Calculated properties

crystal	symmetry	system	functional	remark	result
(11-20)-oriented Hf2AsP surface	R3m	9.1 Å slab	PET-OMAD-S (machine-learned potential)	-	specific surface energy 1.8 J/m²
Rb2TeSe2	Cc	neutral Rb vacancy (7-fold site), periodic cell with 30 atoms	r2SCAN meta-GGA	doubtful: the moment doesn't fit the electron count, so bands are partly filled on this k-mesh	total magnetization of the cell 0.825 Bohr magnetons; maximum local spin moment 0.092 Bohr magnetons
Sc2FePt	Fm-3m	neutral O in an interstitial position, 32-atom supercell, referenced to the pure elements	DFT (PBEsol)	doubtful	defect formation energy -3.5 eV
AlInGa6As2Sb6	Cm	-	PET-MAD-S 1.6 (machine-learned potential)	-	bulk elastic modulus 51 GPa
Zn3STe2	C222	Al replacing Zn (next to 4 Te), sublattice concentration 1/12	HSE06 hybrid DFT	doubtful	total magnetization of the cell 0.039 Bohr magnetons; maximum local spin moment 0.002 Bohr magnetons
(001)-oriented LaCoGe2 surface	Cmcm	6.3 Å slab	HISS	doubtful: the k-mesh, or the interpolation on it, may be too coarse	workfunction 3.9 eV
Ni2AuIn2	P4/mbm	(100) surface, 13.7 Å film	AM05	-	computed band-gap energy 0.0 eV
La4CuZn	P4/mmm	neutral Cu-on-Zn antisite, 24-atom cell, from the pure elements	DFT (PBEsol)	-	defect formation energy 0.4 eV